First-principles data

Q: What does HISS give for interstitial Ta in monoclinic HfO2 (P21/c) (net spin 1 μB at charge -2 and 0 μB at charge -3) (remark: one charge is never the lowest (negative U); the carrier changes its orbital on the way; such barriers missed their lab check, and real ones can be far lower)?
A: The classical barrier to electron trapping by the defect in charge state -2, from configuration-coordinate curves is 0.16 eV and the Marcus-theory energy barrier to electron capture, initial charge -2 is 0.10 eV.